Computed values

substitutional chlorine impurity (Cl_O) in an amorphous oxide of In and Ga in the atomic ratio 1:1, O site originally coordinated by Ga (1.83 Å) and two In (2.09 and 2.10 Å) / HSE06 (relaxed in HSE06) (remark: a learned potential made the glass; not checked against measurements; one site in one model; the ion has left its site, so it's more like an interstitial near a neutral vacancy) / transition level (+1/-1) below Ec -0.36 eV
O interstitial in low-density amorphous InGaZnO4 (5.53 g/cm³), where, in charge state 0, a peroxide bond joins an O lying 1.96 Å from Zn and 2.13 Å from In to an O lying 2.18, 2.24 and 2.33 Å from three In atoms / HSE06 (relaxed in HSE06) (remark: a learned potential made the glass; not checked against measurements, and a related check on crystals missed; one site in one model; includes a lasting rearrangement of the glass) / acceptor level (0/-1) below Ec 0.17 eV / double acceptor level (-1/-2) below Ec 1.31 eV / transition level (0/-2) above Ev 1.91 eV / acceptor level (0/-1) above Ev 2.48 eV / double acceptor level (-1/-2) above Ev 1.34 eV
interstitial H in amorphous In-Ga-Zn oxide (In:Ga:Zn = 2:1:2), mean over samples / DD-PBE0 (remark: a learned potential made the glass; not checked against measurements) / depth of the (+1/-1) level below the conduction band edge with each charge state at its most stable site and only the hydride counted at -1 -0.71 eV
an interstitial O2 molecule in amorphous In-Ga-Zn oxide (In:Ga:Zn = 1:3:2), at a site beside a void where it rests at charge 0 as a triplet O2 molecule, with O bonded to no metal, and O bonded to no metal / HISS (remark: a learned potential made the glass; not checked against measurements, and a related check on crystals missed; one site in one model) / transition level (0/-2) below Ec 0.96 eV / acceptor level (0/-1) below Ec 1.12 eV / double acceptor level (-1/-2) below Ec 0.79 eV
amorphous gallium zinc oxide (Ga:Zn = 1:5 in atomic ratio) with interstitial hydrogen, number of atoms: 150, sample index: 2 / r2SCAN (remark: a learned potential made the glass; not checked against measurements; the RPA puts such levels lower in energy) / depth of the (+1/-1) level below the conduction band edge with each charge state at its most stable site and only the hydride counted at -1 -0.57 eV / energy separation EC − ET for the +1/-1 transition between the lowest-energy sites of the two charge states -0.57 eV
amorphous indium zinc oxide (In:Zn = 2:1 in atomic ratio) with interstitial hydrogen, number of atoms: 168, sample index: 1 / HISS (remark: a learned potential made the glass; not checked against measurements) / depth of the (+1/-1) level below the conduction band edge with each charge state at its most stable site and only the hydride counted at -1 -1.01 eV / energy separation EC − ET for the +1/-1 transition between the lowest-energy sites of the two charge states -0.36 eV
amorphous indium zinc oxide (In:Zn = 1:2 in atomic ratio) with interstitial oxygen, mean of the values at the individual sites / HSE06 (remark: a learned potential made the glass; not checked against measurements, and a related check on crystals missed; the RPA puts such levels lower in energy) / transition level (0/-2) below Ec 0.65 eV
self-trapped holes (a peroxide at charge +2) in amorphous In-Ga-Zn oxide (In:Ga:Zn = 1:2:1), on atoms within a few Å of an O site at the top of the valence band, originally bonded to Ga at 1.78 Å, Zn at 1.96 Å, In at 2.02 Å / HISS (remark: a learned potential made the glass; not checked against measurements, and a related check on crystals missed; one site in one model; includes a lasting rearrangement of the glass) / transition level (+2/0) below Ec 2.35 eV / transition level (+2/0) above Ev 1.37 eV
(O2)_i in amorphous In–Ga–Zn–O (In:Ga:Zn = 4:1:1), site bordering a void, molecular O2 with S = 1 for q = 0, O–Zn bond length 2.33 Å, other O without metal bonds / r2SCAN (remark: a learned potential made the glass; not checked against measurements, and a related check on crystals missed; one site in one model) / transition level (0/-2) below Ec 0.19 eV / acceptor level (0/-1) below Ec 0.13 eV / double acceptor level (-1/-2) below Ec 0.26 eV
single N-for-O substitution in an amorphous oxide with cation composition In:Ga:Zn = 4:2:3, O site originally coordinated by Ga (1.85 Å) and two In (2.09 and 2.14 Å) / HSE06 (remark: a learned potential made the glass; not checked against measurements, and a related check on crystals missed; the RPA puts such levels lower in energy; one site in one model; includes a lasting rearrangement of the glass) / transition level (+1/-1) below Ec 0.76 eV
Cl on O's site in amorphous In-Ga oxide (In:Ga = 2:1), at an O site originally bonded to Ga at 1.87 Å, Ga at 1.89 Å, In at 2.41 Å, In at 2.47 Å / HSE06 (remark: a learned potential made the glass; not checked against measurements; one site in one model) / transition level (+1/-1) below Ec -0.70 eV
single F-for-O substitution in an amorphous oxide with cation composition In:Ga:Zn = 10:1:1, O site, originally CN = 3 with r(O–In) = 2.07, 2.10, 2.16 Å / HSE06 (relaxed in HSE06) (remark: a learned potential made the glass; not checked against measurements; one site in one model; the ion has left its site, so it's more like an interstitial near a neutral vacancy) / transition level (+1/-1) below Ec -1.13 eV
substitutional nitrogen impurity (N_O) in an amorphous oxide of In and Ga in the atomic ratio 1:5, O site, d(O–Ga) = 1.89, 1.93, 2.06, 2.28 Å in the pristine structure / HSE06 (remark: a learned potential made the glass; not checked against measurements, and a related check on crystals missed; a single hole may be bound too weakly; one site in one model) / acceptor level (0/-1) below Ec 1.39 eV / acceptor level (0/-1) above Ev 1.76 eV
substitutional nitrogen impurity (N_O) in an amorphous oxide of In and Ga in the atomic ratio 3:1, O site with d(O–Ga) = 1.85 Å and d(O–In) = 2.17, 2.31, 2.32 Å in the defect-free cell / HISS (remark: a learned potential made the glass; not checked against measurements, and a related check on crystals missed; one site in one model; includes a lasting rearrangement of the glass) / transition level (+1/-1) below Ec 0.95 eV / transition level (+1/-1) above Ev 2.23 eV
N on O's site in amorphous Ga2O3, at an O site originally bonded to Ga at 1.86 Å, Ga at 1.94 Å, Ga at 2.05 Å, Ga at 2.08 Å / DD-PBE0 (remark: a learned potential made the glass; not checked against measurements, and a related check on crystals missed; one site in one model) / transition level (+1/-1) below Ec 1.93 eV / transition level (+1/-1) above Ev 2.99 eV